First-principles data

DFT-HSE06 gives oxygen vacancy in amorphous indium–gallium–zinc oxide (In:Ga:Zn atomic ratio 2:1:1) (171-atom model no. 5, EF = E_CBM, chemical potential from ½O₂) (remark: a learned potential made the glass; not checked against measurements) a formation energy at the most stable site (charge 0) of 1.78 eV.
DD-PBE0 predicts that H_i in low-density a-InGaZnO₄ (ρ = 4.75 g/cm³) (168-atom model no. 2, EF = E_CBM, chemical potential from ½H₂) (remark: a learned potential made the glass; not checked against measurements) has a formation energy at the most stable site (charge +1) of -0.38 eV and a formation energy at the most stable site (charge -1, counting only the hydride at -1) of -0.29 eV.
HSE06 (relaxed in HSE06) predicts that interstitial H in amorphous In-Ga-Zn oxide (In:Ga:Zn = 2:1:2) (161-atom sample no. 5, Fermi level at the conduction band minimum, against ½H2) (remark: a learned potential made the glass; not checked against measurements; includes a lasting rearrangement of the glass) has a formation energy at the most stable site (charge -1, as a hydroxyl beside two trapped electrons) of 0.23 eV.
HISS predicts that hydrogen interstitial (H_i) in amorphous In-Zn oxide with In:Zn = 1:5 (150-atom model no. 3, EF = E_CBM, chemical potential from ½H₂) (remark: a learned potential made the glass; not checked against measurements) has a formation energy at the most stable site (charge +1) of -0.86 eV and a formation energy at the most stable site (charge -1, counting only the hydride at -1) of -0.33 eV.
HISS predicts that hydrogen interstitial (H_i) in amorphous In-Zn oxide with In:Zn = 1:2 (156-atom model no. 7, EF = E_CBM, chemical potential from ½H₂) (remark: a learned potential made the glass; not checked against measurements) has a formation energy at the most stable site (charge -1, counting only the hydride at -1) of 0.34 eV.
DFT-HSE06 predicts that V_O defect in amorphous In-Ga oxide, In/Ga = 3/1 (180-atom model no. 4, EF = E_CBM, chemical potential from ½O₂) (remark: a learned potential made the glass; not checked against measurements) has a formation energy at the most stable site (charge +2) of 1.35 eV and a formation energy at the most stable site (charge 0) of 2.12 eV.
DFT-r2SCAN predicts that oxygen vacancy in amorphous indium–gallium–zinc oxide (In:Ga:Zn atomic ratio 1:3:6) (154-atom model no. 8, EF = E_CBM, chemical potential from ½O₂) (remark: a learned potential made the glass; not checked against measurements) has a formation energy at the most stable site (charge +2) of 2.22 eV and a formation energy at the most stable site (charge 0) of 2.85 eV.
DD-PBE0 predicts that oxygen vacancy in amorphous indium–gallium–zinc oxide (In:Ga:Zn atomic ratio 4:1:1) (174-atom model no. 1, EF = E_CBM, chemical potential from ½O₂) (remark: a learned potential made the glass; not checked against measurements) has a formation energy at the most stable site (charge 0) of 2.44 eV.
HSE06 (relaxed in HSE06) predicts that V_O defect in amorphous In-Zn oxide, In/Zn = 1/1 (162-atom model no. 5, EF = E_CBM, chemical potential from ½O₂) (remark: a learned potential made the glass; not checked against measurements) has a formation energy at the most stable site (charge 0) of 2.49 eV.
DFT-HSE06 gives interstitial H in amorphous In-Ga-Zn oxide (In:Ga:Zn = 5:1:6) (162-atom sample no. 1, Fermi level at the conduction band minimum, against ½H2) (remark: a learned potential made the glass; not checked against measurements) a formation energy at the most stable site (charge +1) of -1.26 eV and a formation energy at the most stable site (charge -1, counting only the hydride at -1) of 1.05 eV.
HSE06 (relaxed in HSE06) gives an O vacancy in amorphous In-Ga-Zn oxide (In:Ga:Zn = 1:2:1) (171-atom sample no. 6, Fermi level at the conduction band minimum, against ½O2) (remark: a learned potential made the glass; not checked against measurements) a formation energy at the most stable site (charge +2) of 2.45 eV and a formation energy at the most stable site (charge 0) of 2.15 eV.
DD-PBE0 gives oxygen vacancy in amorphous indium–gallium–zinc oxide (In:Ga:Zn atomic ratio 3:1:1) (168-atom model no. 1, EF = E_CBM, chemical potential from ½O₂) (remark: a learned potential made the glass; not checked against measurements) a formation energy at the most stable site (charge +2) of 2.34 eV and a formation energy at the most stable site (charge 0) of 2.55 eV.
DFT-HSE06 predicts that an O vacancy in amorphous In2O3 (180-atom sample no. 4, Fermi level at the conduction band minimum, against ½O2) (remark: a learned potential made the glass; not checked against measurements; corrected for the glass's own relaxation) has a formation energy at the most stable site (charge 0) of 2.33 eV.
HISS gives interstitial H in amorphous In-Ga-Zn oxide (In:Ga:Zn = 10:1:1) (177-atom sample no. 4, Fermi level at the conduction band minimum, against ½H2) (remark: a learned potential made the glass; not checked against measurements) a formation energy at the most stable site (charge +1) of -1.20 eV, a formation energy at the most stable site (charge -1, counting only the hydride at -1) of 0.09 eV and a formation energy at the most stable site (charge -1, as a hydroxyl beside two trapped electrons) of 0.02 eV.
HISS predicts that interstitial H in amorphous In-Ga oxide (In:Ga = 1:1) (180-atom sample no. 3, Fermi level at the conduction band minimum, against ½H2) (remark: a learned potential made the glass; not checked against measurements; includes a lasting rearrangement of the glass) has a formation energy at the most stable site (charge -1, as a hydroxyl beside two trapped electrons) of 0.23 eV.
DFT-HSE06 predicts that interstitial H in amorphous In-Zn oxide (In:Zn = 2:1) (168-atom sample no. 7, Fermi level at the conduction band minimum, against ½H2) (remark: a learned potential made the glass; not checked against measurements; includes a lasting rearrangement of the glass) has a formation energy at the most stable site (charge -1, as a hydroxyl beside two trapped electrons) of 0.29 eV.